Calculated properties

crystal & space group & system & functional & remark & result \\
\hline
TiMo₅Sb₂ & P4̄m2 & - & MACE-MPA-0 (machine-learned potential) & - & bulk modulus 218 GPa \\
NaMgSb & F-43m & - & WC & - & hole mass (harmonic mean over directions) 0.224 m_e; shear modulus (Hill average) 21.23 GPa; Young's modulus (Hill average) 52.85 GPa; elastic constant C11 63.52 GPa; elastic constant C12 20.06 GPa \\
Ca₄AsSe₂Cl & I4/mmm & - & DFT-r2SCAN & doubtful & mean electron mass 0.42 electron masses \\
MgZnGeS₄ & I4̄ & - & PBEsol+D3(BJ) & - & energy of formation -0.9 eV per atom \\
L12 VIr₃ & - & - & r²SCAN+rVV10 & - & density of states within about 0.2 eV of the Fermi level 0.485 states/eV per atom; mean Fermi velocity 5.173 10⁵ m/s \\
Li₂TlGaTe₄ & I4̄ & uniaxially strained by +1% along [001] & DFT-PBEsol & - & energy relative to the unstrained cell 0.189 meV/atom; uniaxial stress, positive in tension 0.197 GPa \\
In₂Ga₃As₂Sb₃ & R3m & - & r²SCAN0 & - & computed band gap 0.5 eV \\
Ba₆SSe₃Te₂ & C2/m & - & DFT-HSE06 & - & computed smallest direct gap 2.575 eV; hole mass (harmonic mean over directions) 0.497 m_e \\